DFT results

GaRhY in Pnma was studied in r2SCAN, where its axial strain εa (%) at a volume strain of 1% equals 0.43, its per cent change in b-axis length for a unit-cell volume change of 1 per cent equals 0.31 and its percentage lattice strain Δc/c at 1% volume dilatation equals 0.26. X1-lanthanum oxyorthosilicate was studied in r2SCAN, where its axial strain εa (%) at a volume strain of 1% equals 0.14, its per cent change in b-axis length for a unit-cell volume change of 1 per cent equals 0.96 and its percentage lattice strain Δc/c at 1% volume dilatation equals -0.01. Within r2SCAN+U, SrMo2P3O12 in P-1 is found to have an axial strain εa (%) at a volume strain of 1% of 0.50, a per cent change in b-axis length for a unit-cell volume change of 1 per cent of 0.48 and a percentage lattice strain Δc/c at 1% volume dilatation of 0.15. Ta2Ti3C4 in C2/m was studied in r2SCAN, where its axial strain εa (%) at a volume strain of 1% equals 0.37, its per cent change in b-axis length for a unit-cell volume change of 1 per cent equals 0.34 and its percentage lattice strain Δc/c at 1% volume dilatation equals 0.37.